Simulation summary

Compound & Space group & Case & Theory & Result \\
\hline
Ruddlesden-Popper dibarium stannate & I4/mmm, #139 & +4.5% uniaxial strain along [100] & PBEsol & softest optical mode frequency at q = 0 (negative if unstable) 77.82 cm-1 \\
ε-molybdic anhydride & - & +1.5% biaxial strain in the (001) plane & rVV10 & softest optical mode frequency at q = 0 (negative if unstable) 94.31 cm-1 \\
monoclinic Ga3AlPN3 & Pm, #6 & -0.8% uniaxial strain along [100] & r2SCAN & softest optical mode frequency at q = 0 (negative if unstable) 100.0 cm-1 \\
tetragonal ScMn2Si2 & I4/mmm, #139 & - & PBEsol & softest optical mode frequency at q = 0 (negative if unstable) 182.9 cm-1 \\
LiLuS2 & I41/amd & - & PET-OMat-S (machine-learned potential) & softest optical mode frequency at q = 0 (negative if unstable) 75.31 cm-1 \\
β-indium(II) selenide & - & +2% uniaxial strain along [1-100] & PET-OMat-S+D3(BJ) (machine-learned potential) & softest optical mode frequency at q = 0 (negative if unstable) 16.58 cm-1 \\
Ni3V2O8 & P-1 & - & r2SCAN & softest optical mode frequency at q = 0 (negative if unstable) 118.6 cm-1 \\
cubic IrRhCdAl & F-43m, #216 & - & LDA+SOC & softest optical mode frequency at q = 0 (negative if unstable) 158.1 cm-1 \\
CaCdCu4O6 & Pmm2 & - & PBEsol & softest optical mode frequency at q = 0 (negative if unstable) 76.71 cm-1 \\
trigonal ScGaAl2N4 & P3m1, #156 & at 6 GPa & PBEsol & softest optical mode frequency at q = 0 (negative if unstable) 108.5 cm-1; directionally averaged lattice thermal conductivity κL at 300 K 72.90 W/(m K); κL (⊥ c, 300 K) 92.96 W/(m K); κph ∥ c at 300 K 32.78 W/(m K); mean κ_lat of the monoisotopic crystal at T = 300 K 74.71 W/(m K) \\
rhombohedral Ag3TaSSe3 & R3m, #160 & -1.5% biaxial strain in the (0001) plane & r2SCAN & softest optical mode frequency at q = 0 (negative if unstable) 34.59 cm-1; mean clamped-ion dielectric constant 4.933; directionally averaged long-wavelength refractive index 2.221; signed birefringence (nε − nω) 0.058 \\
tetragonal Hf3Zn2In & P4/mmm, #123 & -0.5% uniaxial strain along [001] & PET-OMat-S (machine-learned potential) & softest optical mode frequency at q = 0 (negative if unstable) 61.83 cm-1 \\